compound  space group  system  method  remark  result
FeSbP  Pmn2₁  -  r2SCAN  -  incompressibility 141 GPa
SnGe₁₃Si₂  P3m1  -  r2SCAN  -  calculated energy gap 0.0 eV
GdCoPbSi₂  Ama2  -  PET-OMat-S (machine-learned potential)  -  Voigt–Reuss–Hill shear modulus 38.30 GPa; aggregate Young's modulus Y (VRH) 100.5 GPa; maximum zone-centre phonon frequency ω_max of the modelled cell 373.1 cm⁻¹; energy per atom referenced to the I4mm atomic arrangement -35.17 meV atom⁻¹; Poisson's ratio ν_H in the Hill approximation 0.312; polycrystalline longitudinal elastic wave velocity v_l 4.106 km s⁻¹
MnFe₃PtNi  Pmm2  at 5 GPa  PBEsol  doubtful  mean density of states in a window of roughly ±0.2 eV centred on E_F 0.953 states/eV per atom; electron spin polarization in an energy window around E_F -11.92 %; highest spin moment of any atom 2.572 μB
C4H10N4Te2  P-1  at 4 GPa  r2SCAN+D3(BJ)  -  effective mass of electrons 2.08 m₀
C₂H₆N₁₀O₂  P1̄  (001) in-plane biaxial strain of -1%  optB86b-vdW  doubtful  effective mass of electrons 3.57 m₀
Co₃Pt₄Cu  P4/mmm  -  HSE03  -  volume per atom 14 Å³ per atom
Cd₇BeS₆Se₂  P3m1  (112̄0) plane strained biaxially by +2%, remaining dimensions unchanged  HSE06  doubtful: two programs disagree under PBEsol  E(ε) − E(0) 7.247 meV atom⁻¹